Simulation summary

## hexagonal GaTlY (P-62m), in the YGaSn lattice
GGA-PBEsol results
mean density of states in a window of roughly ±0.2 eV centred on E_F: 0.639 states/eV per atom

## monoclinic GeNiPdSi (Pm), in the PtPdGeSi lattice
rev-vdW-DF2 results
mean density of states in a window of roughly ±0.2 eV centred on E_F: 0.300 states/eV per atom

## shandite-type Ni3S2Sn2, at p = 20 GPa
GGA-PBE results
mean density of states in a window of roughly ±0.2 eV centred on E_F: 0.436 states/eV per atom

## L10 AgAu, -3% uniaxial deformation along [100]
SCAN results
mean density of states in a window of roughly ±0.2 eV centred on E_F: 0.263 states/eV per atom
average electron speed at the Fermi level: 13.21 10⁵ m/s

## Sr2ZrRuO6 (C2/m)
WC results
mean density of states in a window of roughly ±0.2 eV centred on E_F: 0.270 states/eV per atom
spin polarisation of the electronic states near the Fermi level: -95.76 %
maximum atom-resolved spin moment: 1.322 μB

## trigonal AlAsGaN (P3m1)
GGA-PBE results
mean density of states in a window of roughly ±0.2 eV centred on E_F: 0.147 states/eV per atom

## hexagonal HfMoN2 (P-6m2)
GGA-PBEsol results
mean density of states in a window of roughly ±0.2 eV centred on E_F: 0.617 states/eV per atom
average electron speed at the Fermi level: 2.837 10⁵ m/s

## rhombohedral In2Li3 (R-3m)
GGA-PBE results
mean density of states in a window of roughly ±0.2 eV centred on E_F: 0.215 states/eV per atom
isotropically averaged Drude plasma energy: 5.341 eV
unscreened plasma energy in the basal plane: 5.709 eV
free-carrier plasma energy in the c direction: 4.514 eV
orientation-averaged ρλ product: 17.09 10⁻¹⁶ Ω m²
basal-plane ρλ: 15.09 10⁻¹⁶ Ω m²

## delta′-dititanium nitride (I4_1/amd)
DFT-LDA results
mean density of states in a window of roughly ±0.2 eV centred on E_F: 0.410 states/eV per atom

## simple cubic bismuth
r²SCAN results
mean density of states in a window of roughly ±0.2 eV centred on E_F: 0.516 states/eV per atom
average electron speed at the Fermi level: 17.75 10⁵ m/s

## monoclinic HfNb (P2_1/m), in the TaNb lattice
GGA-PBE results
mean density of states in a window of roughly ±0.2 eV centred on E_F: 1.347 states/eV per atom
average electron speed at the Fermi level: 3.234 10⁵ m/s

## rhombohedral Al2Ni5Pt (R-3m), at p = 4 GPa
GGA-PBEsol results
mean density of states in a window of roughly ±0.2 eV centred on E_F: 0.737 states/eV per atom

## tetragonal Ag6AuPd (P4/mmm), (001) plane strained biaxially by -2.4%
GGA-PBEsol results
mean density of states in a window of roughly ±0.2 eV centred on E_F: 0.206 states/eV per atom
E_strained − E_unstrained: 7.326 meV/atom
mean in-plane stress σ_∥ (positive = tensile): -3.221 GPa

## orthorhombic ordered Hf0.5Ti0.5Si (Pmc2_1), uniaxial strain ∥ [010]: -3%, transverse dimensions constant
GGA-PBE results
mean density of states in a window of roughly ±0.2 eV centred on E_F: 0.249 states/eV per atom

## trigonal VS2 (vanadium disulfide) (P-3m1), in the HfS2 lattice
GGA-PBEsol results
mean density of states in a window of roughly ±0.2 eV centred on E_F: 0.904 states/eV per atom
average electron speed at the Fermi level: 1.412 10⁵ m/s
spin polarisation of the electronic states near the Fermi level: 89.48 %
maximum atom-resolved spin moment: 1.146 μB

## cubic Fe (iron) (Fm-3m)
revPBE results
remark: doubtful
mean density of states in a window of roughly ±0.2 eV centred on E_F: 1.610 states/eV per atom
average electron speed at the Fermi level: 3.757 10⁵ m/s